DFT results

Crystal & System & Theory & Remark & Result \\
\hline
Zr adatom on the Si-terminated (010) surface of CrB-type ZrSi & ideal cut, lowest-energy termination & PBEsol + transition-state theory with r2SCAN vibrations & the same calculation in r2SCAN missed its lab check on pure metals' adatoms; uses lower magnetic states in which it wasn't relaxed & log10 of the defect's own diffusion coefficient in cm²/s at 300 °C (along [001]) -6.8; log10 of the surface mass-transport diffusivity δD in cm³/s at 100 °C (along [001], stoichiometric crystal) -52.5; log10 of the surface mass-transport diffusivity δD in cm³/s at 300 °C (along [001], stoichiometric crystal) -37.4; log10 of the surface mass-transport diffusivity δD in cm³/s at 400 °C (along [001], stoichiometric crystal) -33.2 \\
CH$_3$CH(CH$_3$)OH on the Si-terminated (021) facet of TiSi$_2$ in the C49 structure (axis convention a < c < b) & - & RPBE//rev-vdW-DF2 & the same calculation in rev-vdW-DF2 missed its lab check & adsorption energy (negative if bound) -0.04 eV; formation energy (against CH4(g), H2O(g) and H2(g)) 2.55 eV \\